* monoclinic HfO2 (space group P21/c): rev-vdW-DF2 relative energy of a competing Pbca phase (this structure = 0) 0.010 eV per atom